{"formula": "orthorhombic IrNi6Ag", "sg": "Fmmm", "xc": "BEEF-vdW", "electronic DOS in a window of about ±0.4 eV centered on the Fermi energy [states/eV per atom]": 1.432, "spin polarisation in the vicinity of the Fermi level [%]": -48.67, "maximum spin magnetic moment on a single atom [Bohr magnetons]": 0.697}
{"formula": "tetragonal VMo8(110) surface", "sg": "I4/mmm", "case": "13.2 Å thin film", "xc": "r2SCAN+SOC", "γ_surf [J/m²]": 2.96}
{"formula": "rhombohedral Ba2CuZn(11-20) surface", "sg": "R3m", "case": "4.5 Å thin film", "xc": "vdW-DF", "E_vac − E_F [eV]": 1.22}
{"formula": "cubic AuAgSb(110) surface", "sg": "F-43m", "case": "18.2 Å thin film", "xc": "PBEsol", "E_vac − E_F [eV]": 4.70}